DFT results

Compound  Symmetry  Case  Functional  Remark  Result
YPd2Al  P6_3/mmc  silicon dopant on an aluminum site, on 1 of 8 sublattice sites  SOGGA  -  D(E) averaged from about 0.4 eV below to about 0.4 eV above E_F 0.531 states/eV per atom
K3LaBr6  R-3  strontium dopant on a potassium site (site 1 of 2), on 1 of 12 sublattice sites  HSE06  doubtful: it includes the strain energy of another functional's geometry  substitution energy E_sub 1.04 eV
Fe2Ga3  P-3m1  (0001) surface, 14.6 Å film  HSEsol  -  D(E) averaged from about 0.2 eV below to about 0.2 eV above E_F 0.316 states/eV per atom; near-E_F spin polarization -17.19 %; maximum spin magnetic moment on a single atom 3.000 μ_B
Y5S7  C2/m  bromine dopant on a sulfur site (site 2 of 4), on 1 of 21 sublattice sites  PBEsol  -  D(E) averaged from about 0.4 eV below to about 0.4 eV above E_F 0.239 states/eV per atom